DFT results

* InGaAs<sub>2</sub>, Ga recoil, CuAu ordered zinc-blende supercell of 144 atoms at 0 K, atom with 4 As bonds kicked with 13.1 eV along [0.79 -1 -0.08], 30° off the nearest bond direction, passing within 0.6 Å of the Ga atom 4.1 Å ahead, single trajectory: r2SCAN molecular dynamics ΔE<sub>pot</sub> at 59.08 fs (relative to the pristine crystal) 5.72 eV, ΔE<sub>pot</sub> at 89.02 fs (relative to the pristine crystal) 8.44 eV, ΔE<sub>pot</sub> at 128.94 fs (relative to the pristine crystal) 9.79 eV, ΔE<sub>pot</sub> at 196.44 fs (relative to the pristine crystal) 9.63 eV, ΔE<sub>pot</sub> at 293.42 fs (relative to the pristine crystal) 8.39 eV, ΔE<sub>pot</sub> at 435.81 fs (relative to the pristine crystal) 8.77 eV
* post-reactive complex in the gas-phase abstraction reaction of RuOF<sub>4</sub> with GeH<sub>3</sub> to give RuOF<sub>3</sub> and GeH<sub>3</sub>F, spin-1/2 state: ωB97X-D3(BJ) r(Ru–F) of the scissile bond 2.18 Å, bond order (Mayer) of the Ru–F bond broken on going from reactants to products 0.25, Ge–F distance (bond formed in the reaction) 1.81 Å, Ge-F Mayer bond order (bond formed by the reaction) 0.67